DFT (LDA) gives a neutral molybdenum-on-tungsten antisite defect (Mo_W) in MoWGeSi3 [P4mm, No. 99] (24-site supercell, all Δμ = 0 relative to the elemental phases) (remark: doubtful: it includes the strain energy of another functional's geometry) a formation enthalpy of -0.48 eV.
N12 gives a neutral germanium-on-tin antisite defect (Ge_Sn) (site 1 of 6) in Sn3Ge3Si [P1, No. 1] (42-site supercell, all Δμ = 0 relative to the elemental phases) (remark: doubtful: it includes the strain energy of another functional's geometry) a formation enthalpy of -0.06 eV.
HSE03+SOC gives a slab cut parallel to the (001) plane of TiZnBi intermetallic (approximately 14 Å in thickness, {001}-oriented in the parent tetragonal frame, tin in place of the outermost bismuth) an E_vac − E_F of 4.34 eV.
DFT (LDA) gives Ge substituting for As (site 2 of 2) in In7P2As2Sb3 [Cm] (1 in 6) (remark: doubtful: it includes the strain energy of another functional's geometry) a substitutional energy of 0.97 eV.
PET-OMat-S (machine-learned potential) predicts that Sc3VIr12 intermetallic [Im-3m, No. 229] has a shear modulus (VRH average) of 122.9 GPa, a Hill-averaged Young's modulus of 313.4 GPa, an ω_max(Γ) of the simulation cell of 266.1 cm-1, a formation energy referenced to the Pm-3m phases of VIr3 and ScIr3 of -2.559 meV atom⁻¹, a Poisson's ratio ν_H in the Hill approximation of 0.275 and a polycrystalline longitudinal sound velocity of 4.797 km s⁻¹.
PET-OMat-S (machine-learned potential) gives a neutral selenium-on-thallium antisite defect (Se_Tl) in nickel thallium selenide Ni2TlSe2 [I4/mmm, No. 139] (25-site supercell, all Δμ = 0 relative to the elemental phases) (remark: doubtful: it relaxed to a cell whose proportions differ from the given one's by over 8%) a formation enthalpy of 0.78 eV.
r²SCAN+D3(BJ) predicts that a neutral zinc-on-magnesium antisite defect (Zn_Mg) (site 1 of 3) in magnesium zinc oxide Mg5ZnO6 [P4/mmm, No. 123] (48-site supercell, all Δμ = 0 relative to the elemental phases) has a formation enthalpy of 2.94 eV.
DFT-HSE06 predicts that Fe2Ni7 intermetallic [P-31m, No. 162] has a calculated bandgap of 0.00 eV.
PET-OMat-S (machine-learned potential) predicts that the (110) facet of AuSn intermetallic [P4/mmm, No. 123] (t_film = 14.6 Å) has a surface energy γ of 0.39 J/m².
DFT-HSE06 gives a slab cut parallel to the (101) plane of calcium germanide CaGe3 (about 13 Å thick, with tin in place of the outermost germanium) an E_vac − E_F of 4.03 eV.
DFT-r2SCAN predicts that the (010) surface of Zr4TiZn [Cmmm] (12.9 Å film) has a DOS within ~0.2 eV of E_F of 1.536 states/eV per atom.
r²SCAN+rVV10 predicts that a neutral vanadium-on-iron antisite defect in VFe2Pt9 intermetallic [P4/mmm, No. 123] (48-site supercell, all Δμ = 0 relative to the elemental phases) (remark: doubtful: it includes the strain energy of another functional's geometry) has a formation enthalpy of -0.87 eV.
HISS gives AlCu2TeSe2 [Cmc21, No. 36] a DOS within ~0.4 eV of E_F of 0.441 states/eV per atom.
BLYP gives a neutral oxygen vacancy defect (Vac_O) (next to 2 Mn and 2 Ni) in inverse spinel Mn2NiO4 [Imma, No. 74] (28-atom simulation cell) a total spin moment per cell of 0.000 Bohr magnetons and a max. atomic spin moment m_s of 4.426 Bohr magnetons.
HSE12 predicts that LiCN4H2O [P-1, No. 2] has a calculated bandgap of 5.99 eV.
DFT (LDA) predicts that a neutral gallium vacancy defect (Vac_Ga) (next to 1 In and 3 Se) in Ga2InTeSe2 [P3m1, No. 156] (48-atom simulation cell) (remark: doubtful) has a total spin moment per cell of 0.000 Bohr magnetons and a max. atomic spin moment m_s of 0.000 Bohr magnetons.
DFT-r2SCAN predicts that a neutral palladium self-interstitial (Pd_i) in Sc3Pd2Zn3 intermetallic [P-62m, No. 189] (24-atom simulation cell) has a DOS within ~0.4 eV of E_F of 0.642 states/eV per atom.
PET-OMAD-S (machine-learned potential) gives the (11-20) facet of Al2GaN2P [P3m1, No. 156] (t_film = 5.0 Å) a surface energy γ of 1.14 J/m².
HSEsol gives Pt2Cu3 [C2/m] a DOS within ~0.4 eV of E_F of 0.339 states/eV per atom.
GW (G0W0@r²SCAN) predicts that a neutral barium self-interstitial (Ba_i) in barium lead osmium oxide BaPbOsO6 [P312, No. 149] (27-atom simulation cell) has a calculated largest gap near E_F of 0.683 eV and a calculated E_gap (HOMO-LUMO) of 0.683 eV.
rVV10 predicts that a 2D form of W2SeTe3 [Cm, No. 8] (1L) has an energy of cleavage of 0.46 J/m².
MACE-MPA-0 (machine-learned potential) gives the potassium copper iridium hydride K2CuIrH6 [P-3m1, No. 164] a V/N of 14.1 Å^3/atom.
HSEsol gives the (110) facet of Zr4WZn3 intermetallic [P4/mmm, No. 123] (t_film = 11.8 Å) an E_vac − E_F of 4.31 eV.
DFT-r2SCAN predicts that the (100) surface of Si3Ge2Sn [I-4m2] (6.0 Å film, hydrogen-capped) has an E_vac − E_CBM of 3.38 eV.
DFT (LDA) gives a niobium atom occupying a vanadium lattice site (Nb_V) in V2NAs [P63/mmc, No. 194] (1/16 substitution) a DOS within ~0.4 eV of E_F of 0.779 states/eV per atom.
DFT-HSE06 gives the (0001) surface of Pd2TeSe6 [P-31m] (9.7 Å film) (remark: doubtful: this k-mesh is coarse for a metal) an E_vac − E_F of 5.12 eV.
DFT-PBEsol gives Zn5SeTe4 [I-4m2, No. 119] a C13 of 41.99 GPa, a C33 of 72.85 GPa, a C44 of 33.02 GPa, a Poisson's ratio ν_H in the Hill approximation of 0.297, a polycrystalline longitudinal sound velocity of 3.884 km s⁻¹ and a v_t (polycrystal) of 2.088 km s⁻¹.
DFT-r2SCAN predicts that CoPtSn8 intermetallic [C222, No. 21] (remark: doubtful) has a formation energy referenced to the Ccce phases of PtSn4 and CoSn4 of 6.462 meV atom⁻¹.
DFT-PBEsol predicts that the (010) surface of Sr2SnO2S2 [C2/m] (9.5 Å film) has an E_vac − E_CBM of 2.07 eV.
GW (G0W0@r²SCAN) gives a germanium atom occupying a tin lattice site (Ge_Sn) in strontium calcium tin oxide SrCaSn2O6 [Pmn21, No. 31] (1/8 substitution) a calculated largest gap near E_F of 4.094 eV and a calculated E_gap (HOMO-LUMO) of 4.094 eV.
r²SCAN+D3(BJ) predicts that the (010) facet of Al2B3As3Sb2 [Imm2, No. 44] (t_film = 3.7 Å) (remark: doubtful: the cells may differ in a second way, such as a distortion that only some of them made, so their differences needn't come from the stated change) has a surface energy γ of 0.79 J/m².
PET-OMAD-S (machine-learned potential) gives Ca6LiNa2N3Se3 [C2/m, No. 12] a v_t (polycrystal) of 3.054 km s⁻¹ and a Debye temperature Θ_D from the average sound velocity of 376.7 K.